At the HSE06@PBE level, HfZr3O8 in Pmm2 shows a calculated minimum vertical band gap of 6.233 eV.